formula & space group & case & method & remark & local magnetic moment on the Cu atom in charge state +3, within its PAW sphere [μ_B] & local magnetic moment on the Cu atom in charge state +2, within its PAW sphere [μ_B] \\
\hline
Dy2O3 & Ia-3 & interstitial Cu & DFT-r2SCAN & the spin is unsure; a lower state may be missing; this charge state isn't settled; 4f moments left out & 0.73 & 0.53 \\